Crystal & Symmetry & Method & Remark & Theoretical band gap [eV] \\
\hline
Mn7Pd9 & I4/mmm & PBEsol & not the ground state & 0.00 \\
Ta5Al & C2/m & SCAN & - & 0.00 \\